Calculated properties

| Crystal | Space group | System | Method | Remark | Result | observed |
|---|---|---|---|---|---|---|
| Ga3SSe2 | Cm, no. 8 | - | PBE | doubtful: it includes the strain energy of another functional's geometry | heat of formation -0.59 eV per atom | - |
| Si4TaTi | F222, no. 22 | neutral silicon antisite on the tantalum site, 48-atom cell | PBEsol | - | density of states N(E) averaged over approximately EF ± 0.4 eV 0.340 states/eV per atom | - |
| MoNbS2Se2 | P3m1, no. 156 | arsenic dopant on a sulfur site (next to 3 Mo), under -0.8% of biaxial strain in the (0001) plane, 1 in 8 | LDA | doubtful | density of states N(E) averaged over approximately EF ± 0.4 eV 0.509 states/eV per atom | - |
| zinc-blende AlAs | - | gallium dopant on an aluminum site, 1 in 27 | PBE | - | theoretical maximum bandgap in the neighbourhood of the Fermi energy 1.496 eV; theoretical electronic gap between occupied and empty levels 1.496 eV | undoped AlAs (F-43m): band gap = 2.17 eV (298 K) |